CdI2, point defect Zn_Cd in a sheet, 1/16 substitution by DFT (r2SCAN) → electron affinity χ 3.79 eV
AlCl3, 2D form by hybrid DFT (HSE06) → electron affinity χ 1.76 eV
ordered PbS0.5Te0.5 (R3m), (11-20) facet, 8.5 Å thick film by DFT (PBEsol) → electron affinity χ 3.52 eV
SrZrO3 (C2/c), (110) facet, 11.1 Å thick film by DFT (r2SCAN) → electron affinity χ 2.07 eV
LaH2I (R-3m), 2D form, layer count 1 by HSE06+D3 → electron affinity χ 3.43 eV
ZnInAsTe (R3m), (11-20) surface, 10.7 Å film by r2SCAN+rVV10 → electron affinity χ 4.12 eV
K2LiInAs2 (Cmce), (110) facet, 9.9 Å thick film by HSEsol → electron affinity χ 2.50 eV
antifluorite Mg2C, (110) facet, 15.3 Å thick film by DFT (r2SCAN) → electron affinity χ 3.15 eV